{"formula": "trigonal CsO12Se2Ta3", "sg": "P-3m1", "case": "(0001) face, terminated by half a plane of Cs over 3 O, from the bulk band edges", "xc": "HSE06", "E_vac − E_VBM [eV]": 6.4}
{"formula": "UOF4", "sg": "R3m", "case": "(11-20) surface, ending in 2 F over F, from the bulk band edges", "xc": "r²SCAN", "E_vac − E_VBM [eV]": 9.7}
{"formula": "tetragonal CdCu2SnTe4", "sg": "I-42m", "case": "(001) face, terminated by half a plane of Cu over 2 Te, from the bulk band edges", "xc": "HSE06", "E_vac − E_VBM [eV]": 5.0}
{"formula": "cubic Be3Te4Zn", "sg": "P-43m", "case": "(100) face, terminated by half a plane of Be over 2 Te, from the bulk band edges", "xc": "HSE06", "E_vac − E_VBM [eV]": 5.5}
{"formula": "α-Mg2O4Si", "case": "(110) face, terminated by 2 O over SiO, from the bulk band edges", "xc": "HSE06", "E_vac − E_VBM [eV]": 9.2}
{"formula": "InAl4Sb5", "sg": "Imm2", "case": "(110) surface, ending in half a plane of In over Sb, from the bulk band edges", "xc": "r2SCAN+rVV10", "E_vac − E_VBM [eV]": 4.8}
{"formula": "Sr6Y2Al4O15", "sg": "C2", "case": "(100) surface, ending in O over SrYO and Al, from the bulk band edges", "xc": "HSE06", "E_vac − E_VBM [eV]": 5.4}
{"formula": "orthorhombic H4Rb2Zn", "sg": "Pnma", "case": "(001) face, terminated by Rb over 2 H, from the bulk band edges", "xc": "r²SCAN", "E_vac − E_VBM [eV]": 4.3}